According to PBEsol, the (110) surface of RhO2 [Pa-3] (6.8 Å film) has a density of states within about 0.2 eV of the Fermi energy of 0.663 states/eV per atom.